Crystal, Space group, Case, Functional, Remark, Result
monoclinic Hf₂VSe₄Te₂, "Cm, no. 8", -, HSE06+D3(BJ), -, calculated bandgap 0.00 eV
tetragonal ScPb₂TaO₆, "P4/mmm, no. 123", under an applied pressure of 16 GPa, GGA-PBEsol, -, calculated minimum vertical band gap 1.745 eV
rhombohedral Zr₃FeSe₆, "R3̄, no. 148", -, N12, doubtful, V/N 19.8 Å3/atom
tetragonal Na₂CdGeO₄, "I4̄, no. 82", -, GGA-PBEsol, -, effective mass of electrons 0.35 mₑ
trigonal ordered Zr₀.₂Ti₀.₈Se₂, "P3̄m1, no. 164", constrained to the ZrTi₄S₁₀ lattice, HSE06+D3(BJ), -, calculated bandgap 0.00 eV
tetragonal Fe₇Co₅MnNi, "P4mm, no. 99", -, PET-OMat-S (machine-learned potential), without LO-TO splitting, top zone-centre optical mode 278 cm-1
trigonal Pt₃ZrTeSe₇, "P3m1, no. 156", under an applied pressure of 1 GPa, r2SCAN+D3(BJ), -, density of electronic states g(E) within roughly 0.4 eV on either side of the Fermi level 0.261 states/eV per atom
orthorhombic MgCdSn₂O₄, "Cmmm, no. 65", -, vdW-DF-cx, doubtful: it includes the strain energy of another functional's geometry, formation energy from the elements -1.40 eV atom⁻¹